Computed values

Q: What does DFT-r2SCAN give for the (01-18) surface of Sc3B4S in R-3m?
A: The work function Φ is 3.71 eV.

Task: estimate the r2SCAN+rVV10, without spin-orbit coupling, at 300 K result for ZrSeS in P3m1.
Answer: electron density-of-states effective mass 2.05 m0 and density of states effective mass of holes mdh 1.60 m0

Q: What does DFT-r2SCAN give for CoRuB2 in Cmcm?
A: The G is 148 GPa and the tensile modulus is 383 GPa.

Task: estimate the DFT-PBEsol result for Ca2Sc3N4 (calcium scandium nitride) in R-3m.
Answer: G 36 GPa and tensile modulus 96 GPa

Q: What does Boltzmann equation in the hybrid HSE06 give for VO2(M1) in P21/c (temperature: 300)?
A: The average fractional linewidth Γ/ω at T = 300 K from the HSE06 phonon BTE is 3.40 % and the relative weight of the Wigner coherence term in κ_lat at 300 K (BTE with the HSE06 hybrid functional) is 14.15 %.

Q: What does r2SCAN+rVV10 give for the (0001) facet of Y2SbTe4 in R-3m?
A: The surface formation energy is 0.12 J m⁻².

Task: estimate the r2SCAN+U+rVV10 result for CrMoF6 in R-3.
Answer: theoretical density 4.40 g/cm3 and E_hull (compound itself excluded from the hull) -6 meV per atom

Q: What does a learned potential, on a structure that the potential relaxed and DFT didn't give for the Re-Os-Pt compound Re5Os2Pt in Amm2?
A: The volume after relaxation with a machine-learning interatomic potential instead of DFT is 14.39 Å^3/atom, the MLIP formation energy (MLIP-relaxed structure, no DFT relaxation) is -0.124 eV per atom and the machine-learned force field energy above the hull of competing phases (MLFF-optimised geometry, not optimised by DFT) is 38 meV per atom.

Task: estimate the r2SCAN+rVV10 result for HgTe2 (mercury telluride) in P-421m.
Answer: theoretical density 7.51 g/cm3, E_hull (compound itself excluded from the hull) 22 meV per atom and E_coh 2.00 eV per atom

Task: estimate the DFT-r2SCAN result for SrLa2Bi2O2 in I4/mmm.
Answer: formation energy -2.35 eV per atom

Q: What does Boltzmann equation in r2SCAN give for calcite-type GaBO3 in R-3c (temperature: 300)?
A: The average lattice thermal conductivity at 300 K from the Boltzmann transport equation with r2SCAN is 17.12 W m-1 K-1, the lowest directional κL at 300 K (r2SCAN, phonon BTE) is 16.93 W m-1 K-1, the r2SCAN Boltzmann-transport lattice thermal conductivity anisotropy (highest/lowest direction) at 300 K is 1.03, the average relative linewidth ⟨Γ/ω⟩ at 300 K from the r2SCAN phonon Boltzmann equation is 1.09 % and the fractional contribution of intermode tunnelling to κph at T = 300 K from the phonon Boltzmann equation in r2SCAN is 2.10 %.

Q: What does DFT-HSE06 give for Te3O8 in C2 (temperature: 300)?
A: The lattice thermal conductivity along the most conductive direction at 300 K from the Boltzmann transport equation with HSE06 is 10.28 W m-1 K-1, the direction-averaged LTC in the isotopically pure limit at 300 K (phonon BTE at the HSE06 level) is 8.15 W m-1 K-1, the relative contribution of four-phonon processes to the scattering of heat-carrying modes at 300 K, from the Boltzmann transport equation with HSE06 is 9.1 %, the cutoff MFP giving half of the total lattice thermal conductivity at 300 K by the BTE with the HSE06 hybrid functional is 44.1 nm, the aa component of the lattice thermal conductivity tensor at 300 K (phonon Boltzmann equation, DFT-HSE06) is 4.25 W m-1 K-1 and the phononic thermal conductivity κph parallel to the crystallographic b axis at 300 K from the BTE at the HSE06 level is 9.67 W m-1 K-1.

Q: What does DFT-HSE06 give for Ni5Al6O14 (nickel aluminum oxide) in P-1 (remark: without scattering by spins)?
A: The aa component of the lattice thermal conductivity tensor at 300 K (phonon Boltzmann equation, DFT-HSE06) is 13.49 W m-1 K-1, the phononic thermal conductivity κph parallel to the crystallographic b axis at 300 K from the BTE at the HSE06 level is 15.26 W m-1 K-1, the lattice part of the thermal conductivity parallel to c at 300 K (Boltzmann transport theory, HSE06 hybrid DFT) is 14.17 W m-1 K-1, the direction-averaged LTC in the isotopically pure limit at 300 K (phonon BTE at the HSE06 level) is 14.44 W m-1 K-1 and the lattice thermal conductivity along the most conductive direction at 300 K from the Boltzmann transport equation with HSE06 is 15.45 W m-1 K-1.

Q: What does DFT-HSE06 give for Cd5Se4S in P3m1?
A: The calculated VBM–CBM gap is 1.57 eV.

Task: estimate the rev-vdW-DF2 result for InAsSe in Pnma.
Answer: average volume per atom 27.0 Å^3/atom

Task: estimate the DFT-HSE06 result for zinc tellurite (ZnTeO3) in Pbca (temperature: 300).
Answer: lattice part of the thermal conductivity parallel to c at 300 K (Boltzmann transport theory, HSE06 hybrid DFT) 1.24 W m-1 K-1

Task: estimate the DFT-PBEsol result for MgTi2WN4 (magnesium titanium tungsten nitride) in P63/mmc.
Answer: G 143 GPa and tensile modulus 365 GPa

Q: What does r2SCAN+rVV10 give for K2Mg3Te4 (potassium magnesium telluride) in P1?
A: The total magnetic moment per atom is 0.00 μB per atom.

Task: estimate the r2SCAN with independent particles and HSE06's gap, where absorption reaches 1 per μm result for Ge2SiH2SeCl2 in P21/c.
Answer: photon energy at which the absorption coefficient reaches 1 μm⁻¹ 1.87 eV

Task: estimate the DFT-HSE06 result for Be3MoN4 in P-43m (temperature: 300).
Answer: lattice part of the thermal conductivity parallel to c at 300 K (Boltzmann transport theory, HSE06 hybrid DFT) 56.96 W m-1 K-1 and κL enhancement of the isotopically pure crystal over natural abundance at 300 K in HSE06 9.0 %

Task: estimate the TASK result for ZnSnO2 (zinc tin oxide) in Cmc21.
Answer: calculated min. direct gap minus Eg (TASK mGGA) 0.39 eV

Task: estimate the r2SCAN+rVV10 result for NiNb4Te4 in Pbam.
Answer: average volume per atom 25.9 Å^3/atom

Task: estimate the G₀W₀@r2SCAN result for Rb7Na3Er4(IO3)F21 in R3 (gap: G0W0) (remark: 4f levels left out).
Answer: calculated Eg^dir (G0W0, no excitonic effects) 8.50 eV

Task: estimate the DFT-PBEsol result for the La-In compound La4In3 in R-3 (wavelength: 350, thickness: 10).
Answer: minimum ħω_p over polarizations 1.56 eV, second-highest principal plasma energy divided by the highest 0.83, optical reflectivity at a wavelength of 350 nm 48 %, −Re(ε)/Im(ε) at a wavelength of 350 nm 0.40, L* value 84 and redness (a*) 0.00